{"formula": "Zr3Ba8O14", "sg": "No. 13", "xc": "HSE", "calculated least direct gap [eV]": 4.50}
{"formula": "Nb3ScC4", "sg": "No. 123", "xc": "r2SCAN+rVV10", "calculated band gap [eV]": 0.00}
{"formula": "UHgO4", "sg": "No. 166", "case": "temperature: 600, doping: 20", "xc": "a constant relaxation time in r2SCAN with spin-orbit coupling", "Seebeck coefficient with 10²⁰ electrons per cm³ at 600 K from the bands alone [μV/K]": -452, "Seebeck coefficient with 10²⁰ holes per cm³ at 600 K from the bands alone [μV/K]": 383}
{"formula": "NbBa2TlO6", "sg": "No. 225", "xc": "r²SCAN", "formation energy [eV/atom]": -2.60}
{"formula": "La2GeI2", "sg": "No. 166", "xc": "r2SCAN+D4", "formation energy [eV/atom]": -1.51}
{"formula": "MoRbAsO6", "sg": "No. 46", "xc": "HSE", "calculated least direct gap [eV]": 3.55}
{"formula": "ScLiCs2Cl6", "sg": "No. 225", "xc": "r2SCAN+rVV10", "highest vibration at Γ, without the longitudinal shift [cm⁻¹]": 305, "strongest Raman line between 120 and 400 cm⁻¹ [cm⁻¹]": 160, "scattering efficiency of the strongest Raman line between 120 and 400 cm⁻¹ [10⁻⁹ per cm and steradian]": 128.1, "scattering efficiency of all the Raman lines between 120 and 400 cm⁻¹, longitudinal ones aside [10⁻⁹ per cm and steradian]": 217.7, "share of the strongest Raman line between 120 and 400 cm⁻¹ in the spectrum's area [%]": 58}
{"formula": "Ca3NaN", "sg": "No. 156", "xc": "phonons alone in r2SCAN, at 300 K", "mean free path of electrons at 300 K in r2SCAN [nm]": 29.0}
{"formula": "RuZr5Sb3", "sg": "No. 193", "xc": "r²SCAN", "formation energy [eV/atom]": -0.72}
{"formula": "TaOI2", "sg": "No. 12", "case": "temperature: 300", "xc": "r2SCAN+rVV10", "lattice thermal conductivity in r2SCAN with dispersion forces at 300 K in the best direction [W/(m K)]": 24.7, "mean lattice thermal conductivity with one isotope of each element at 300 K by the Boltzmann equation in r2SCAN [W/(m K)]": 12.67, "share of the heat-carrying phonons' scattering that is by four-phonon collisions at 300 K by the Boltzmann equation in r2SCAN [%]": 10, "free path beyond which half of the heat is carried at 300 K by the Boltzmann equation in r2SCAN [nm]": 40.1}
{"formula": "PbIrRbH6", "sg": "No. 160", "xc": "G0W0 with spin-orbit coupling", "calculated band gap [eV]": 3.38}
{"formula": "AlLiCs2F6", "sg": "No. 164", "xc": "r2SCAN+rVV10", "net magnetic moment [μB/atom]": 0.00}